Simulation summary

Mg₃CdZn₂Se₆ (P3m1) by DFT-PBEsol → lowest zone-centre optic mode frequency (negative when imaginary) 26.54 1/cm
LiSc₂NbO₆ (R3) by DFT-PBEsol → lowest zone-centre optic mode frequency (negative when imaginary) 164.2 1/cm, direction-averaged optical dielectric constant 4.688, n∞ (orientational average) 2.165, birefringence (ne − no) -0.074
YScCSe (P-3m1) by PET-MAD-S 1.6 (machine-learned potential) → lowest zone-centre optic mode frequency (negative when imaginary) 85.94 1/cm
GaCl₃ (gallium(III) chloride) (R3̄), at a pressure of 3 GPa by DFT (LDA) → lowest zone-centre optic mode frequency (negative when imaginary) 98.36 1/cm
Bi₃SbS₄Br₄ (P1), biaxially strained by +1.2% in the (100) plane by r2SCAN+D3(BJ) → lowest zone-centre optic mode frequency (negative when imaginary) 36.21 1/cm
Sc₃GaO (Pm3̄m) by DFT (LDA) → lowest zone-centre optic mode frequency (negative when imaginary) 152.5 1/cm
ordered CdS₀.₂₅Se₀.₇₅ (Pmn2₁), at a pressure of 4.5 GPa by PET-OMAD-S (machine-learned potential) → lowest zone-centre optic mode frequency (negative when imaginary) 17.81 1/cm
PbSiCSn (R3m) by PET-OMat-S (machine-learned potential) → lowest zone-centre optic mode frequency (negative when imaginary) 21.33 1/cm